nickel oxide (NiO) (R-3m) (+1.5% axial strain along [1-100] at fixed cross-section) was studied in PBEsol+U, where its harmonic average of the effective mass of holes over crystal directions equals 0.960 m_0, its maximum local spin moment equals 1.722 μB, its E(ε) − E(0) equals 1.778 meV/atom and its longitudinal stress in uniaxial tension (+) or compression (−) equals 5.027 GPa. Experimentally, unstrained NiO (rhombohedral, R-3m) has an ordered moment of 2 μB (for Ni, neutron diffraction). Experimentally, unstrained NiO (rocksalt, Fm-3m) has a hole mass of 6 m_e.

Ni4SiGe3 (Pm) (+1.5% biaxial strain in the (010) plane) was studied in DFT (LDA), where its cell volume per atom equals 12 Å^3/atom.